* Zr2Nb (P4/nmm), neutral Zr vacancy (13-fold site), 24-atom cell, Nb-rich: r²SCAN+SOC (remark: doubtful: it includes the strain energy of another functional's geometry) defect formation energy 2.82 eV
* MgSc2Au4In (R-3m), (11-20) surface, 7.0 Å film: DFT-HSE06 (remark: doubtful: it includes the strain energy of another functional's geometry) surface energy 1.07 J/m²
* BaIrRhB2 (I-4m2), neutral Ir interstitial, 25-atom cell, from the pure elements: DFT-PBEsol defect formation energy 0.26 eV
* ScWO4 (Cmmm), (010) surface plane, film 13.9 angstroms in thickness: MS-PBEl (remark: doubtful: it includes the strain energy of another functional's geometry) surface energy 0.58 J/m²
* Pd2AgSn2 (P-3m1), (10-10) surface plane, film 7.8 angstroms in thickness: DFT-r2SCAN work function 4.46 eV
* NbGe2 (P3212), point defect Au_Ge, 1 of 18 replaced: DFT-HSE06 substitution energy 0.92 eV
* La2LuScO6 (P3m1), (11-20) surface plane, film 5.6 angstroms in thickness: SOGGA (remark: doubtful: it includes the strain energy of another functional's geometry) surface energy 1.15 J/m²
* NaMgSb (P4/nmm), point defect Ca_Mg, 1 of 16 replaced: PET-MAD-S 1.6 (machine-learned potential) substitution energy -0.40 eV
* Rh4PtAl5 (P4/mmm): DFT-PBEsol (remark: without LO-TO splitting) top optical phonon 401 cm⁻¹
* InAlSeS (Cm): DFT-r2SCAN volume 27.5 Å³ per atom
* Y2CoNiB2N2 (P-4m2), point defect B_N^{×}, simulation box of 32 atoms: DFT-HSE06 density of states within about 0.4 eV of the Fermi level 0.209 states/eV per atom
* TiWNi2Si2 (P21/m), point defect Al_Ni (site 2 of 2), 1 of 8 replaced: DFT-r2SCAN lattice constant a 6.113 Å, lattice constant b 3.600 Å, lattice constant c 7.041 Å, mean distance from the doped site to its 4 nearest neighbours 2.427 Å, change in volume per atom 1.540 %
* Sn4PtS8Se2 (Cm), ultrathin sheet, 1 monolayer: r²SCAN+D3(BJ) mean distance to the nearest neighbour 2.524 Å, height between the outermost atoms 3.387 Å, lattice constant a 3.666 Å, lattice constant b 31.60 Å
* Ag2HgSI2 (Cmc21), (100) surface plane, film 20.3 angstroms in thickness: DFT-HSE06 mean distance to the nearest neighbour 2.590 Å, distance between the film's outermost nuclei 18.63 Å, shortest distance between two atoms 2.367 Å
* Ba2Ag2AsSb (P-6m2): r²SCAN+D3(BJ)-ATM energy of formation -0.93 eV per atom
* AlBNP (Pmc21), point defect C_N, 1 of 8 replaced: r²SCAN+D3(BJ) substitution energy 2.70 eV
* CsK2CoO2 (I4/mmm): r²SCAN+rVV10 largest spin moment on one atom 1.750 μB
* orthorhombic LaTiO3 (Pnma): DFT (LDA) density of states within about 0.4 eV of the Fermi level 0.432 states/eV per atom
* Rb5AuO2Te (P4/mmm): DFT-PBEsol volume 33.0 Å³ per atom
* Cd2Zn2SeTe3 (P3m1), point defect Sb_Te (site 2 of 3), 1 of 12 replaced: DFT-HSE06 (remark: doubtful) net spin moment of the cell 0.000 μB, largest spin moment on one atom 0.000 μB
* YFe2O4 (P2/m): DFT-r2SCAN largest spin moment on one atom 3.674 μB
* RbLaTl2Br6 (R3), point defect Se_Br (2-fold site), 8.33% Se substitution: DFT-r2SCAN net spin moment of the cell 1 μB, largest spin moment on one atom 0.430 μB
* SiO2 (P1): WC calculated widest gap near the Fermi level 5.828 eV, calculated gap between filled and empty levels 5.828 eV [experiment: SiO2 (phase not stated): band gap = 9.0 eV (indirect)]
* La2Pt3As (Fmmm), point defect P_As, 1 of 6 replaced: DFT-r2SCAN substitution energy -0.37 eV